When copper in an interstitial position in cassiterite (tin dioxide) is calculated with r²SCAN with HSE06 band edges, the zero-phonon transition energy for hole capture by the q = +1 defect is 2.19 eV, the reorganisation energy λ for hole capture by a centre of charge +1 is 0.90 eV, the mean phonon energy of the q → q + 1 hole-capture transition with q = +1 is 56 meV, the Huang–Rhys factor (lower bound) for hole capture in the +1 charge state is 16.2, the classical energy barrier for hole capture by multiphonon emission at charge +1 is 0.46 eV and the emission peak energy for radiative hole capture in charge state +1 is 1.29 eV. We ran r²SCAN+U on BaNiO2(110) surface [Cmcm, no. 63] (terminated by Ba over O) and found that its displacement of surface barium atoms away from the middle of the slab is -0.19 Å.